Simulation summary

Within r2SCAN+rVV10, CO adsorbed on hydroxylated α-Al2O3(0001), with 5.1 terminal OH and 5.1 bridging OH per nm² (molecular adsorbate, areal density 0.73 nm⁻²) is found to have a shortest nonbonded distance from adsorbate C to surface H of 1.94 Å and a largest change in C-O bond length on adsorption of 0.000 Å.

CH4 on C(111):H (diamond, one H per topmost C) (molecular adsorbate, areal density 1.14 nm⁻²) was studied in r2SCAN+rVV10, where its shortest nonbonded distance from adsorbate C to surface H equals 3.07 Å and its largest change in C-H bond length on adsorption equals 0.002 Å.